## Ti2Te in Cmcm, no. 63
r2SCAN results
computed energy band gap: 0.00 eV

## NaIn2GaI4 in P2/m, no. 10
HSE06 results
computed energy band gap: 1.57 eV

## C11H20N2O3 in P1, no. 1
LDA results
computed energy band gap: 4.62 eV

## TiMoSe2Te2 in P3m1, +2.4% biaxial strain in the (0001) plane, other dimensions held
rev-vdW-DF2 results
computed energy band gap: 0.00 eV

## ordered Cd0.25Hg0.75S0.5Te0.25Se0.25 in Imm2, no. 44, Imm2 order with 100% unlike pairs
GAM results
computed energy band gap: 0.00 eV

## TlCrF6 in R-3, no. 148, +0.75% biaxial strain in the (0001) plane
SOGGA11-X results
computed energy band gap: 6.14 eV

## K2AgF3 in P-3m1, no. 164
r2SCAN results
computed energy band gap: 2.55 eV

## GeSi10C3 in R3m, no. 160
rev-vdW-DF2 results
computed energy band gap: 0.00 eV

## V2MoSe2Te4 in P3m1, no. 156
PBEsol+DMFT results
computed energy band gap: 0.00 eV

## AsFBr2 in Cm, no. 8
rev-vdW-DF2 results
computed energy band gap: 2.94 eV

## SrNbAsO2 in P4/mmm, no. 123
MVS results
computed energy band gap: 0.00 eV

## Bi5SbS4Te5 in P3m1
rev-vdW-DF2 results
computed energy band gap: 0.16 eV